| formula | space group | system | method | remark | result |
|---|---|---|---|---|---|
| NbMg₂LaN₄ | Pmn2₁ | Zr on the La site | HSE | further charges may be stable | (0/+) donor level above the valence band 3.19 eV; (0/+) donor level below the conduction band 0.31 eV |
| marcasite-type FeSe₂ | - | Se vacancy defect | r2SCAN with HSE06 band edges | - | no. of unpaired electrons for defect charge +1 3; no. of unpaired electrons for defect charge 0 0.00; no. of unpaired electrons for defect charge -1 1; no. of unpaired electrons for defect charge -2 2 |
| cubic Y2O3 | Ia-3 | Si on Y's site next to Si on Y's site | HSE | the host may rearrange around Si_Y–Si_Y(0) | M_tot (q = 0) 0 μ_B |
| Mg2(SeO3)F2 | Pnma | Ho on Mg's site | r2SCAN with HSE06 band edges | further charges may be stable | spectral width of the emission at room temperature (h⁺ capture, initial q = -1) 0.72 eV |
| FeBi₃O₆(100) surface | Cmc2₁ | Bi-terminated, with O beneath, from the bulk band edges | HSE | - | CBM depth below vacuum 2.58 eV |
| Ti₃Mg₂O₈ | P6₃mc | Nb on the Ti site | r2SCAN with HSE06 band edges | further charges may be stable | no. of unpaired electrons for defect charge +1 0.00; no. of unpaired electrons for defect charge 0 1 |
| Sc4C3 | I-43d | Sc vacancy, in the growth that favours it most | r2SCAN with HSE06 band edges | - | formation energy at the VBM for charge state +3 3.01 eV; formation energy at the VBM for charge state +2 3.69 eV; formation energy at the VBM for charge state +1 3.72 eV; formation energy at the VBM for charge state -3 4.14 eV |
| A15 IrCr₃(100) surface | - | Cr-terminated, with Cr₂Ir beneath | r²SCAN | - | electron work function 3.99 eV |